hybrid DFT (HSE06) run on cubic NiTi3 [No. 223], hafnium substitutional on titanium, 1 in 24 finished: mean density of states in a window of roughly ±0.4 eV centred on E_F = 0.838 states/eV per atom
HISS run on monoclinic GeO2 [No. 14] finished: theoretical VBM–CBM gap = 5.37 eV [lab value: GeO2 (rutile, P42/mnm): band gap 4.68 eV]
DFT (r2SCAN) run on TaNb2AsP2 [Imm2], neutral As interstitial, 48-atom cell finished: theoretical highest occupied to lowest unoccupied eigenvalue gap = 0.000 eV
LAK run on Mg6Y6PdPtAg2Al2 [P-6] (remark: doubtful: it includes the strain energy of another functional's geometry) finished: E_form = -0.47 eV per atom
DFT (r2SCAN) run on trigonal Al6CoSi2 [No. 157], indium substitutional on silicon, 1 in 12 (remark: doubtful) finished: substitutional energy = 0.78 eV
r2SCAN-L run on monoclinic GaY4TeSe2 [No. 10], neutral antisite gallium on the selenium sublattice (site 2 of 2), 32-atom cell finished: mean density of states in a window of roughly ±0.4 eV centred on E_F = 0.374 states/eV per atom
HISS run on tetragonal PdCs2I2Cl4 [No. 139], (100) surface, 8.0 Å film finished: theoretical E_g^dir = 3.195 eV
DFT-PBEsol run on cubic Ga2IrCr [No. 225], rhodium substitutional on iridium, 1 in 8 finished: substitutional energy = -0.33 eV